Simulation summary

| Crystal | Space group | Functional | r2SCAN square-wire resistivity ρ (w = 8 nm, T = 300 K) [μΩ cm] |
|---|---|---|---|
| La2Pt4Ga3 | Cmce | r²SCAN | 142.8 |
| YPt2In | P63/mmc | r²SCAN | 33.8 |
| Er₆C₃Te₂ | P3̄m1 | r²SCAN | 106.7 |
| ZrSi2-type LuGe₂ | - | r²SCAN | 26.8 |
| YRuB₂ | Pnma | r²SCAN | 218.2 |
| Ca₂CuSi | Amm2 | r²SCAN | 35.8 |
| Hf₃ZrN | Pm | r²SCAN | 48.7 |
| Zr4CuAs | I422 | r²SCAN | 48.8 |
| InZr₃N₂ | P6₃/mmc | r²SCAN | 114.1 |
| ordered Hf₀.₈Zr₀.₂N | R3̄m | r²SCAN | 26.6 |
| WAs₂ | C2/m | r²SCAN | 48.6 |
| Sc₃Ti₅N₈ | R3̄m | r²SCAN | 36.1 |
| Ti4TaN5 | I4/m | r²SCAN | 24.3 |
| Sc5HfN4 | C2/m | r²SCAN | 47.9 |
| CsAu₂Sn₂ | C2/m | r²SCAN | 42.0 |
| Zr₆N | R3̄ | r²SCAN | 80.6 |
| Zr₂BS MAX phase | - | r²SCAN | 30.0 |
| Ir₂AuBe₃ | P4/mmm | r²SCAN | 11.5 |
| Nb₃Mo₃Al₂ | R32 | r²SCAN | 134.9 |
| Y3Ag4Sn4 | C2/m | r²SCAN | 37.1 |
| Ta3NbC4 | Cmmm | r²SCAN | 27.9 |